Formula & Symmetry & System & Theory & Remark & Phonon frequency (below which 50% of the heat is carried) [THz] & Phonon mean free path (below which 50% of the heat is carried) [nm] \\
\hline
MgO & Fm-3m & N on O's site, charge -1, no free-carrier scattering, 1e20 defects/cm³, 300 K, relaxation-time approximation & PBEsol (partly with r²SCAN force constants) + T-matrix and Boltzmann transport & the same calculation in r2SCAN missed its lab check on dopants that give free carriers; the defect's scattering is probably a little low & 6.3 & 38 \\